Simulation summary

An ordered monolayer of the alkyne C8H6 (R-C≡CH → RCC* + ½ H2, R = phenyl) on unmodified platinum (111) (3.75 × 10¹⁴ molecules/cm², 1 per cell) was studied in r²SCAN+rVV10 on rev-vdW-DF2 geometries (remark: this kind of calculation missed its lab check; such changes were mostly too negative), where its ΔΦ equals -2.45 eV.
Within B2GP-PLYP-D3(BJ)//ωB97X-D3(BJ), the gas-phase dissociative electron attachment e⁻ + S(NMe2)2 → S(NMe2) + NMe2⁻ (remark: not checked against measurements) is found to have a thermodynamic threshold (T = 0 K) of 1.53 eV.
Y-doped polar orthorhombic HfO2 (Pca2₁) with Y on 12.5% of cation sites and charge-compensating vacancies on 3.12% of O sites ((111) film, biaxial strain ε = -2%, one Hf28Y4O62 quasirandom cell, lowest-lying unconstrained +P to −P path found, 32 f.u.) was studied in PBEsol (remark: not checked against measurements), where its polarization switching barrier equals 52.9 meV per formula unit.
Within RPBE//rev-vdW-DF2, the surface reaction H2O2(ads) → 2 OH(ads) on Rh(111) with CO preadsorbed at a coverage of 9.9 nm⁻² (slab area 1.01 × 10⁻¹⁴ cm² per cell) is found to have a reverse activation energy relative to the separately adsorbed products of 2.13 eV.